* Ca3Al2Ge3O12 garnet, (100) surface: r2SCAN (remark: may be polar) E_surf 1.6 J m⁻²
* Ti2Pd2Au (space group Cmcm), (100) surface: PBEsol E_surf 2.2 J m⁻²